Calculated properties

We ran r2SCAN meta-GGA on Cd₃Ge (Fm-3m, no. 225) (remark: doubtful) and found that its N(E) within ~0.2 eV of EF is 0.273 states/eV per atom and its average Fermi velocity is 9.179 10⁵ m/s.